Li and Si co-doped wurtzite GaN (8.33% and 16.7% of cation sites, respectively), fully relaxed, single Ga₃₆Si₈Li₄N₄₈ SQS by PBEsol (remark: not checked against measurements) → lattice constant a 3.142 Å, lattice constant c 5.117 Å
Pb-substituted polar orthorhombic HfO₂ with Pb on 9.38% of cation sites and 4.69% of the O sites vacant to compensate it, fully relaxed, single Hf₂₉Pb₃O₆₁ SQS by PBEsol (remark: not checked against measurements) → lattice constant a 5.279 Å, lattice constant b 5.013 Å, lattice constant c 5.108 Å